TaW3S8 [P-6m2, hexagonal], Sb_S (site 1 of 4), Sb doping level: 4.17% by PBE+D3(BJ) (remark: doubtful) => density of states within about 0.4 eV of the Fermi energy 0.291 states/eV per atom
Ta3MoSe8 [P1, triclinic], V_Se[0] (site 4 of 8), supercell size: 24 atoms by optB88-vdW (remark: doubtful) => density of states within about 0.4 eV of the Fermi energy 0.421 states/eV per atom
Nb2S3Se [P3m1, trigonal] by GFN1-xTB (tight binding) => density of states within about 0.4 eV of the Fermi energy 0.977 states/eV per atom
Sn2Si [Imma, orthorhombic], As_Sn (next to 4 Sn), substitution level 1/20 by MS2 => density of states within about 0.4 eV of the Fermi energy 0.144 states/eV per atom